Computed values

Bi<sub>3</sub>SbTa<sub>4</sub>Se<sub>16</sub>, nanosheet
functional: PET-MAD-S 1.6 (machine-learned potential)
enthalpy of mixing from the two-dimensional end members SbTaSe<sub>4</sub> and BiTaSe<sub>4</sub> of the same structure type: 0.666 meV/atom